r2SCAN+rVV10 gives NaGdGe₃₀Te₂₄Se₈ (Cm, No. 8) a modulus of elasticity in shear of 25 GPa and a Young's modulus E of 61 GPa.